Simulation summary

- the gas-phase dissociative electron attachment e⁻ + ZrF2(OH) → ZrF2 + OH⁻: B2GP-PLYP-D3(BJ)//ωB97X-D3(BJ) (remark: not checked against measurements; a ground state's spin is unsure) thermochemical threshold E_th(0 K) 4.05 eV
- gas-phase dissociative ionization e⁻ + SeH(SiMe3) → Se(SiMe3)⁺ + H + 2 e⁻: r2SCAN-D4//ωB97X-D3(BJ) (remark: not checked against measurements) thermochemical threshold E_th(0 K) 11.62 eV
- the gas-phase dissociative ionization e⁻ + Sc(SiH3)Cl2 → Sc(SiH3)Cl⁺ (rearranged) + Cl + 2 e⁻: B2GP-PLYP-D3(BJ)//ωB97X-D3(BJ) (remark: not checked against measurements) thermochemical threshold E_th(0 K) 11.86 eV
- fragmentation of gaseous BF₂(OH) into BF₂ and OH⁻ upon electron capture: B2GP-PLYP-D3(BJ)//ωB97X-D3(BJ) (remark: not checked against measurements) thermochemical threshold E_th(0 K) 4.64 eV
- the gas-phase dissociative electron attachment e⁻ + Te(NH2)2 → Te(NH2)⁻ + NH2: CCSD(T)//ωB97X-D3(BJ) (remark: not checked against measurements) thermochemical threshold E_th(0 K) 0.72 eV
- gas-phase DEA reaction SeOF₂ + e⁻ → SeF₂⁻ + O: PBE0-D3(BJ)//ωB97X-D3(BJ) (remark: not checked against measurements) thermochemical threshold E_th(0 K) 2.31 eV
- dissociative electron capture by gaseous WCl(NH₂) to give W(NH₂) + Cl⁻: r2SCAN-D4//ωB97X-D3(BJ) (remark: not checked against measurements; a ground state's spin is unsure) thermochemical threshold E_th(0 K) 1.44 eV
- the gas-phase dissociative electron attachment e⁻ + AsMe2(NCO) → AsMe(NCO) + CH3⁻: ωB97M-V//ωB97X-D3(BJ) (remark: not checked against measurements) thermochemical threshold E_th(0 K) 2.66 eV
- gas-phase dissociative ionization e⁻ + C6F14 → n-C4F9 + C2F5⁺ + 2 e⁻, parent molecule: perfluorohexane: PBE0-D3(BJ)//ωB97X-D3(BJ) thermochemical threshold E_th(0 K) 12.65 eV
- gas-phase dissociative ionization e⁻ + SeHEt → SeH + C2H5⁺ + 2 e⁻: r2SCAN-D4//ωB97X-D3(BJ) (remark: not checked against measurements) thermochemical threshold E_th(0 K) 10.72 eV
- the gas-phase ion-pair formation e⁻ + Si(allyl)Me3 → SiMe3⁺ + allyl⁻ + e⁻: ωB97M-V//ωB97X-D3(BJ) (remark: not checked against measurements) thermochemical threshold E_th(0 K) 8.91 eV
- gas-phase ion-pair formation e⁻ + GaMe2(CH2SiMe3) → GaMe(CH2SiMe3)⁺ + CH3⁻ + e⁻: PBE0-D3(BJ)//ωB97X-D3(BJ) (remark: not checked against measurements) thermochemical threshold E_th(0 K) 8.80 eV
- the gas-phase ion-pair formation e⁻ + TaEt → Ta⁺ + C2H5⁻ + e⁻: PBE0-D3(BJ)//ωB97X-D3(BJ) (remark: not checked against measurements; an atom's spin-orbit lowering may be too small) thermochemical threshold E_th(0 K) 10.12 eV
- gas-phase DEA reaction ZrCl₃(OSiH₃) + e⁻ → ZrCl₂(OSiH₃)⁻ + Cl: ωB97M-V//ωB97X-D3(BJ) (remark: not checked against measurements) thermochemical threshold E_th(0 K) 3.78 eV
- the gas-phase dissociative ionization e⁻ + SbClBr2 → SbBr2 + Cl⁺ + 2 e⁻: PBE0-D3(BJ)//ωB97X-D3(BJ) (remark: not checked against measurements) thermochemical threshold E_th(0 K) 16.26 eV
- dissociative electron ionisation of an isolated WOBr₄ molecule giving neutral WBr₄, O⁺ and 2 outgoing electrons: ωB97M-V//ωB97X-D3(BJ) (remark: not checked against measurements) thermochemical threshold E_th(0 K) 19.40 eV
- dissociative electron capture by gaseous IF₅ to give IF₄ + F⁻: CCSD(T)//ωB97X-D3(BJ) (remark: not checked against measurements) thermochemical threshold E_th(0 K) 0.63 eV
- gas-phase dissociative ionization e⁻ + Mg(NMe2)2 → Mg(NMe2)⁺ + NMe2 + 2 e⁻: B2GP-PLYP-D3(BJ)//ωB97X-D3(BJ) (remark: not checked against measurements; a ground state's spin is unsure) thermochemical threshold E_th(0 K) 9.71 eV
- gas-phase ion-pair formation e⁻ + Si(iPr)Cl3 → Si(iPr)Cl2⁺ + Cl⁻ + e⁻: B2GP-PLYP-D3(BJ)//ωB97X-D3(BJ) (remark: not checked against measurements) thermochemical threshold E_th(0 K) 8.29 eV
- gas-phase dissociative ionization e⁻ + Ge(tBu)Cl3 → GeCl3⁺ + tBu + 2 e⁻: r2SCAN-D4//ωB97X-D3(BJ) (remark: not checked against measurements) thermochemical threshold E_th(0 K) 11.36 eV
- the gas-phase ion-pair formation e⁻ + InCl2(OMe) → InCl2⁻ + OCH3⁺ (rearranged) + e⁻: B2GP-PLYP-D3(BJ)//ωB97X-D3(BJ) (remark: not checked against measurements) thermochemical threshold E_th(0 K) 6.71 eV
- gas-phase dissociative electron attachment e⁻ + WO2(OMe) → WO2⁻ + OCH3: PBE0-D3(BJ)//ωB97X-D3(BJ) (remark: not checked against measurements) thermochemical threshold E_th(0 K) 2.71 eV
- gas-phase dissociative ionization e⁻ + YCl2(OMe) → YCl2⁺ + OCH3 + 2 e⁻: PBE0-D3(BJ)//ωB97X-D3(BJ) (remark: not checked against measurements) thermochemical threshold E_th(0 K) 11.42 eV
- gas-phase dipolar dissociation e⁻ + Ni(OH) → Ni⁺ + OH⁻ + e⁻: r2SCAN-D4//ωB97X-D3(BJ) (remark: not checked against measurements; the double hybrid and the other functionals disagree) thermochemical threshold E_th(0 K) 10.09 eV
- gas-phase ion-pair formation e⁻ + Mo(NtBu)(NH2)2 → Mo(NH2)2⁻ + NtBu⁺ (rearranged) + e⁻: r2SCAN-D4//ωB97X-D3(BJ) (remark: not checked against measurements; the double hybrid and the other functionals disagree; a ground state's spin is unsure) thermochemical threshold E_th(0 K) 9.94 eV
- gas-phase dissociative ionization e⁻ + ZnH(SiMe3) → Zn(SiMe3) + H⁺ + 2 e⁻: CCSD(T)//ωB97X-D3(BJ) (remark: not checked against measurements) thermochemical threshold E_th(0 K) 16.81 eV
- gas-phase dissociative ionization e⁻ + Sn(OtBu)4 → Sn(OtBu)3⁺ + OtBu + 2 e⁻: r2SCAN-D4//ωB97X-D3(BJ) (remark: not checked against measurements) thermochemical threshold E_th(0 K) 9.89 eV
- the gas-phase ion-pair formation e⁻ + Sb(SH) → Sb⁺ + SH⁻ + e⁻: CCSD(T)//ωB97X-D3(BJ) (remark: not checked against measurements; an atom's spin-orbit lowering may be too small) thermochemical threshold E_th(0 K) 8.69 eV
- gas-phase dissociative ionization e⁻ + MoO2Cl(NEtMe) → MoOCl(NEtMe)⁺ + O + 2 e⁻: ωB97M-V//ωB97X-D3(BJ) (remark: not checked against measurements) thermochemical threshold E_th(0 K) 13.68 eV
- the gas-phase dissociative electron attachment e⁻ + RuCpMe(CO) → RuMe(CO) + Cp⁻: B2GP-PLYP-D3(BJ)//ωB97X-D3(BJ) (remark: not checked against measurements) thermochemical threshold E_th(0 K) 2.18 eV
- gas-phase dissociative ionization e⁻ + Et2S → CH3CHSCH2CH3 + H⁺ + 2 e⁻, parent molecule: diethyl sulfide: ωB97M-V//ωB97X-D3(BJ) (remark: not checked against measurements) thermochemical threshold E_th(0 K) 17.34 eV
- gas-phase ion-pair dissociation e⁻ + WHF₂ → WF₂⁺ + H⁻ + e⁻: r2SCAN-D4//ωB97X-D3(BJ) (remark: not checked against measurements; a ground state's spin is unsure) thermochemical threshold E_th(0 K) 10.38 eV